LAK on r2SCAN geometries predicts that an O atom (bonded to 3 In; 2.90 Å from the defect) at interstitial H (charge +1; as a hydroxyl; nearest metals In at 2.4 Å, In at 2.6 Å, Ga at 2.9 Å, In at 3.0 Å and Ga at 3.1 Å) in amorphous InGaZnO4 (a-InGaZnO4) (remark: such values missed their lab check; a learned potential made the glass) has a NQCC C_Q for ¹⁷O of 4.62 MHz.